CrMgZn4 (space group F-43m, #216) | r2SCAN | color coordinate L* 82 | CIE a* -1 | b* (CIELAB color) -5 | chroma C* 5
Hf3Ni2IrGa3 (space group P-62m) | r2SCAN | color coordinate L* 76 | CIE a* -2 | b* (CIELAB color) -3 | chroma C* 4